Calculated properties

crystal; space group; case; functional; remark; result
orthorhombic BaAg2SnS4; I222; at the r2SCAN geometry; G0W0@r2SCAN, plus r2SCAN's shift by spin-orbit coupling; -; calculated E_g (direct) 2.43 eV
cubic FeBe5; F-43m; -; r2SCAN + spin-orbit coupling; -; "Fe orbital magnetic moment (spin quantization axis along c) 0.062 Bohr magnetons; μ_orb of Fe (spins ∥ a) 0.070 Bohr magnetons"
Rh3PtGa; C2/c; -; r2SCAN; -; "EFG V_zz (Pt) -5.36 ×10²¹ V/m²; EFG asymmetry (Pt) 0.41"
orthorhombic Pt3In2Bi; Cmcm; -; r2SCAN; -; EFG V_zz (Bi) -3.46 ×10²¹ V/m²
hexagonal Mg3RhIr2Ga3; P-62m; -; r2SCAN; -; "EFG V_zz (Ir) -3.10 ×10²¹ V/m²; EFG asymmetry (Ir) 0.00; absolute value of eQV_zz/h at the iridium nucleus 61.2 MHz; frequency of the uppermost Ir NQR line 30.6 MHz"
Fd-3m Si(100) on Cmc21 Bi2GeO5(100); -; -; r2SCAN+rVV10 with HSE06 band edges; this method missed its lab check; CBM of the film relative to the substrate -0.11 eV
rhombohedral LaAlO3; -; Ca_La–Mg_Al center; PBE0; a level of Ca_La–Mg_Al may be missing; trap level E_t − E_v (2-/0) 1.06 eV
BiScO4; Cmmm; interstitial Sc, in equilibrium with the phases into which the crystal would decompose; r2SCAN with HSE06 band edges; -; formation energy in the +3 charge state with the Fermi level at the valence band maximum -1.39 eV